crystal, space group, case, theory, result
(041)-oriented orthorhombic CdGa4As2Se4 surface, "C222, #21", -, r²SCAN+rVV10, surface formation energy 0.61 J m⁻²
Ni2O3, R-3, (10-17) surface, r²SCAN+U, surface formation energy 1.41 J m⁻²
rhombohedral AgTe4, "R-3m, #166", -, "r²SCAN, from the Fermi surface", average Drude plasma frequency calculated with r2SCAN 6.45 eV
rhombohedral MgBe4Se4S, "R3m, #160", -, r²SCAN+rVV10, bulk modulus K 75 GPa
rhombohedral BiScGe2Te6, "R3, #146", "temperature: 600, bands: hse06, carriers: electrons, doping: 19", phonons at Γ and the response to a field (r²SCAN+rVV10), static permittivity entered in the AMSET transport calculation 18.3; effective polar optical phonon energy 16 meV
(210)-oriented tetragonal ReRuAl surface, "P4mm, #99", -, DFT-PBEsol, WF 4.64 eV
hexagonal WRe9Ru2Os3, "P-62m, #189", -, hybrid DFT (HSE06), calculated band gap Eg 0.00 eV
rhombohedral Ba8Pb3Bi4PtO24, "R-3, #148", -, r²SCAN+rVV10, ΔEf -1.99 eV per atom
trigonal CaZr2N3, "P-3m1, #164", -, DFT (r2SCAN), net magnetic moment μ 0.00 Bohr magnetons per atom
monoclinic Pr(SH)2Br, "P21/m, #11", -, "PBEsol, with HSE06's band energies", "electron transport relaxation time τe 13 fs; μn from full matrix elements, maximum over axes 39 cm² V⁻¹ s⁻¹; abs(S) at ne = 10¹⁸ cm⁻³ (same model) 420 μV/K; conduction-band density-of-states mass from the HSE06 band structure 0.69 m_e; product of the electron mobility and the 3/2 power of the relative DOS effective mass 18 cm² V⁻¹ s⁻¹"
cubic LiAg2Ge, "Fm-3m, #225", -, DFT (r2SCAN), net magnetic moment μ 0.00 Bohr magnetons per atom
tetragonal CoFe3S4, "I-42m, #121", -, DFT (r2SCAN), volume per atom 18.6 A^3/atom